Simulation summary

Lu2Ir2O7 (space group Fd-3m) by r2SCAN+D3(BJ) -> mean density of states in a window of roughly ±0.4 eV centred on E_F 0.435 states/eV per atom